DFT results

Ga2BiAs [P-4m2, tetragonal] by r2SCAN+rVV10 => imaginary dielectric function ε_2 (interband only) at 3 eV 12, imaginary dielectric function ε_2 (interband only) at 5 eV 11
La2Cu2In [P4/mbm, tetragonal] by r²SCAN => plasma frequency ω_p 3.30 eV, RMS Fermi velocity 3.81 ×10⁵ m/s, λ × ρ_0 18.3 ×10⁻¹⁶ Ω m², plasma frequency along the direction where it is lowest 2.96 eV, largest intraband plasma frequency 3.89 eV, ρ_0λ along the best axis 13.8 ×10⁻¹⁶ Ω m²
Cs2RbAg3Bi2 [R-3m] by r2SCAN+rVV10 shifted to the HSE06 gap => theoretical E_onset − E_g 0.44 eV, E_onset (direct absorption, α = 10/μm) 2.13 eV, direct contribution to the absorption coefficient at 589 nm 4.8 per μm, ideal solar conversion efficiency of a 0.5 micron thick PV cell without phonon-assisted absorption 16.9 %
CsBeAs [C2/m, monoclinic] by r2SCAN+rVV10 => mean atoms-in-molecules (AIM) basin volume for Cs 37.5 Å3, mean atoms-in-molecules (AIM) basin volume for Be 3.2 Å3, mean atoms-in-molecules (AIM) basin volume for As 44.8 Å3
Y5SiS4 [I4/m, tetragonal] by r²SCAN => 4d-projected local density of states at the Fermi level per eV per yttrium atom 0.55, 3p-projected local density of states at the Fermi level per eV per silicon atom 0.14, 3p-projected local density of states at the Fermi level per eV per sulfur atom 0.064
AlSnS2 [P3m1] by r2SCAN+rVV10 => imaginary dielectric function ε_2 (interband only) at 0.5 eV 0.00, imaginary dielectric function ε_2 (interband only) at 0.75 eV 1.3, imaginary dielectric function ε_2 (interband only) at 1 eV 9.2, imaginary dielectric function ε_2 (interband only) at 1.25 eV 18, imaginary dielectric function ε_2 (interband only) at 1.5 eV 12, imaginary dielectric function ε_2 (interband only) at 2 eV 6.0
NaPbScF6 [P-31c, trigonal] by r²SCAN => electric field gradient V_zz at Sc 1.01 ×10²¹ V/m², electric field gradient asymmetry η at the scandium nucleus 0.00, absolute value of the nuclear quadrupole coupling constant of scandium 5.38 MHz, highest Sc NQR frequency 1.15 MHz, electric field gradient V_zz at F 3.70 ×10²¹ V/m², electric field gradient asymmetry η at the fluorine nucleus 0.57
Sr2WO5 [C2/c, monoclinic] by r²SCAN => rigidity modulus 55.8 GPa, elastic modulus 140 GPa, Poisson's ratio ν 0.26, crystal density 6.22 g/cm3, bulk modulus (K) 92.9 GPa, elastic anisotropy (universal index) 1.3
NiPtIrO6 [P-31c, trigonal] by r2SCAN+U => atomic volume 10.8 Å³ per atom
RbLa2Ti2TaO10 [P4mm] by r2SCAN shifted to the HSE06 gap => E_onset (direct absorption, α = 1/μm) 4.58 eV, theoretical E_onset − E_g 0.85 eV, E_onset (direct absorption, α = 10/μm) 4.94 eV, direct contribution to the absorption coefficient at 589 nm 0.00 per μm, ideal solar conversion efficiency of a 0.5 micron thick PV cell without phonon-assisted absorption 0.0 %
BaMg2ZnGa [I4mm, tetragonal] by r²SCAN => spectral width of the hyperbolic regime 0.00 eV, average interband ε₂ between 800 and 2500 nm 28
Ba3Zn11 [Immm, orthorhombic] by r²SCAN => Ba 5p orbital occupancy per atom 6.0, occupied Ba 5p band centre relative to E_F -13.98 eV, Zn 3d orbital occupancy per atom 10, occupied Zn 3d band centre relative to E_F -7.44 eV